{"formula": "Sr3PbSe4", "sg": "Pmmm", "xc": "DFT (r2SCAN)", "lattice constant a [Å]": 4.422, "cell parameter along the b axis [Å]": 6.253, "c [Å]": 8.852, "mass density [g/cm³]": 5.332, "⟨d_NN⟩ [Å]": 3.123}
{"formula": "HfPtZn", "sg": "Cmcm", "xc": "DFT (r2SCAN)", "lattice constant a [Å]": 4.324, "cell parameter along the b axis [Å]": 9.035, "c [Å]": 5.232, "mass density [g/cm³]": 14.26, "⟨d_NN⟩ [Å]": 2.691}